First-principles data

With GGA-PBEsol, we obtain for ScPdCoIn (space group F-43m) a lowest ω_opt(Γ) (< 0 if imaginary) of 140.3 1/cm.